1. monoclinic Ti6VGa5(001) in P2/m, no. 10: r²SCAN fluorine adsorption energy calculated with the r²SCAN functional -2.137 eV
2. monoclinic Sr4Nb5O15 in C2/m, no. 12, face: (1 1 1): r²SCAN surface energy γ of the (111) face with its energetically favored termination 0.77 J/m2, WF of the (111) termination with the lowest surface energy 2.13 eV
3. tetragonal Cs2CaF4 in I4/mmm, no. 139: HSE06 calculated energy gap 8.30 eV
4. GdIrSb in Pnma: r2SCAN+rVV10 elastic shear modulus 54 GPa, modulus of elasticity in tension 143 GPa